First-principles data

| compound | symmetry | system | theory | remark | result |
|---|---|---|---|---|---|
| WSe$_2$ (3 layers, stacked AbA BcB CaC) | - | anions in capital letters, lowest plane first, gate-doped equally from both sides, carrier distribution at 300 K, atoms not allowed to move, steps give the vacuum over the slab relative to that under it, both extrapolated to the plane equidistant from the topmost and bottommost atoms | rev-vdW-DF2 | the same calculation in r2SCAN+rVV10 missed its lab check | electrostatic potential step with 3×10¹³ holes per cm² -39.9 mV; electrostatic potential step with 1×10¹³ holes per cm² -84.3 mV; electrostatic potential step with 0.3×10¹³ holes per cm² -99.9 mV; electrostatic potential step with no carriers -106.7 mV; electrostatic potential step with 0.3×10¹³ electrons per cm² -96.6 mV; electrostatic potential step with 1×10¹³ electrons per cm² -75.8 mV |
| bare Cu(111) | - | F atom (bonded to C) of intact adsorbed CF, coverage 1.14 per nm² | RPBE ΔSCF on r2SCAN+rVV10 geometries | its lab check passed, but had no case like this | core-level F 1s binding energy (from the Fermi level, calibrated to one measured line) 685.97 eV |
| slab model of the orthorhombic Pca21 HfO$_2$ (100) surface (free-standing, 6 cation layers) | - | polar axis c, 1×2 cell, bare, doped with 1 Si for Hf per 51 Å² cell, dopants in the second cation layer | LDA on r2SCAN+rVV10 geometries | the same calculation in r2SCAN+rVV10 missed its lab check; the doped film is only metastable; includes the doped film's leaving its phase with the dopants in the middle | segregation energy from the film's middle (negative if favorable) -0.041 eV per Si |
| SiClI$_3$(ads) → SiClI$_2$(ads) + I(ads) on Ni-terminated δ-Ni$_2$Si(100) (axes b < a < c) | - | - | harmonic transition-state theory on r2SCAN+rVV10//rev-vdW-DF2 | the same calculation in rev-vdW-DF2 missed its lab check on barriers; the saddle has no imaginary mode on a rigid slab; the barrier may be too low, as DFT didn't follow the whole path; the saddle is mainly another motion than the bond's breaking | log10 of the forward rate constant in s⁻¹ (200 °C) 11.5; log10 of the forward rate constant in s⁻¹ (300 °C) 11.7; log10 of the forward rate constant in s⁻¹ (400 °C) 11.9; log10 of the reaction probability per collision from the gas (300 °C) 0.0 |
| free-standing ZrO$_2$ slab (parent phase: monoclinic P21/c, orientation: (111), cation layers: 3) | - | 4 O per face in a 49 Å² surface unit cell, each replaced with 2 F | r2SCAN+rVV10 | not checked against measurements; the k-mesh can miss a band edge | ionisation energy (mean of both faces) 9.75 eV; electron affinity (mean of both faces) 5.23 eV; calculated band gap (counting any surface states) 4.52 eV |
| free-standing 1T-HfS$_2$ monolayer with Se at the S site | - | - | r2SCAN+rVV10 | a lower bound, as the guest's own compounds aren't counted; not checked against measurements | formation energy when neutral (Hf-rich, with Se from solid Se) -2.19 eV; formation energy when neutral (S-rich, with Se from solid Se) 0.41 eV |
| amorphous InGaZnO4 | - | Ga atom (bonded to 4 O at 1.82 to 1.88 Å), defect-free, quenched sample 6 | HSE06 on r2SCAN geometries | such values missed their lab check; a learned potential made the glass; the sign means little, as η is near 1 | quadrupole coupling C_Q of ⁷¹Ga -14.2 MHz |
| hafnium zirconium oxide (HfZrO$_4$) | Pc, No. 7 | complex formed by a W dopant on a Hf site and a vacancy on the Hf sublattice (WHf–VHf), alloy with ordered site occupancies, energetically preferred defect structure taken separately for each charge | HSE06 | not checked against measurements | lowest principal value of the elastic dipole (positive if it expands the crystal) (charge -2, Fermi level at the valence band top) 0.9 eV; middle principal value of the elastic dipole (positive if it expands the crystal) (charge -2, Fermi level at the valence band top) 7.3 eV; highest principal value of the elastic dipole (positive if it expands the crystal) (charge -2, Fermi level at the valence band top) 8.7 eV |
| gas-phase reaction MoO2Br2 + Si(OH)2(OSiH3)2 → MoO(OSi(OH)(OSiH3)2)(OH)Br2 | - | second reactant: a molecular model of a geminal silanol; surface modeled: silica | ωB97X-D3(BJ) | - | Hirshfeld charge on the Mo in the first reactant 0.83 e; H-O distance (reacting bond in the second reactant) 0.96 Å; H-O Mayer bond order (reacting bond in the second reactant) 0.93 |
| wurtzite-structure AlN containing 8.33 at.% calcium and 4.17 at.% vanadium relative to total cations | - | unstressed single-domain crystal, disorder represented by a single Al$_{42}$Ca$_4$V$_2$N$_{48}$ quasirandom cell | r2SCAN+rVV10 | not checked against measurements | piezoelectric constant e33 1.58 C/m²; piezoelectric constant e31 -0.56 C/m²; piezoelectric constant e15 -0.31 C/m²; piezoelectric constant e31,f of a clamped film -1.16 C/m² |
| the aqueous half-reaction [Pd(OH)3(H2O)3]⁺ + 2 H⁺ + 2 e⁻ ⇌ [Pd(OH)(H2O)3]⁺ + 2 H2O | - | - | r2SCAN-D4/SMD//B3LYP-D4 with 12 explicit outer waters | the method's mean absolute error on like measurements is 0.30 V | standard reduction potential vs SHE 1.10 V |
| aqueous cleavage of the Si-H bond of Si(SiH3)(NH2)(OH)-H (a cluster model of silicon with nitrogen) by water | - | +3 explicit H2O, pure H2O, associative | ωB97M-V/C-PCM//B3LYP-D4 | this method missed its lab check | Gibbs energy of the reactant complex relative to the separated reactants (25 °C) 19.3 kJ/mol; Gibbs energy of the first transition state relative to the separated reactants (Si-O forms and 2 H transfers, 25 °C) 64.2 kJ/mol; Gibbs energy of the intermediate relative to the separated reactants (adduct, 25 °C) -5.7 kJ/mol; Gibbs energy of the second transition state relative to the separated reactants (Si-H breaks and 2 H transfers, 25 °C) 84.4 kJ/mol; Gibbs energy of the product complex relative to the separated reactants (25 °C) -92.0 kJ/mol |
| GaN(0001), with H on three in four of the top Ga atoms | - | band of the Ga-H stretch of GaH bonded to three N (9 modes per cell), supercell cross-section 1.0 nm² | PBEsol | the slab has an unscreened polarization field | mean length of the stretching bonds 1.554 Å |
| a-SiO$_2$ (4.1 OH/nm²) | - | reaction O-[C5H13O2Si]* + HfI4 → O-HfI3* + [C5H13O2Si]I at a full inhibitor layer of trimethoxy(propyl)silane (bound by Si(nPr)(OMe)3 + H* → SiC5H13O2* + CH4O; 2.8 per nm²), cell footprint 1.45 nm², gas pressure set to 10 Pa | transition-state theory on ωB97M-V//r2SCAN+rVV10 | not checked against measurements; a higher saddle may lie on the way; an unconfirmed saddle; one patch of a glass that a learned potential made; the separated products may be too high; the slab has a lower form; with estimated vibrations | log10 of the net rate per site in s⁻¹, ignoring competing reactions (150 °C) -23.9; log10 of the net rate per site in s⁻¹, ignoring competing reactions (250 °C) -19.5; log10 of the net rate per site in s⁻¹, ignoring competing reactions (350 °C) -16.6 |
| zinc-blende GaAs | F-43m | C on Ga's site, charge +1 | HSE06 | - | on-site force constant of C (in any direction) 11.9 eV/Å² |
| β-N$_4$Si$_3$ | - | complex formed by a Ge dopant on a Si site and a vacancy on the N sublattice (GeSi–VN), charge 0, spin 1/2, on the N site with 3 Si at a mean 1.73 Å, about Cs symmetry, nucleus: N with 3 Si at 1.71 to 1.72 Å, 4.69 Å from the atom with the most spin | HSE06 | - | net p spin on the atom (in its PAW sphere) 0.053 electrons |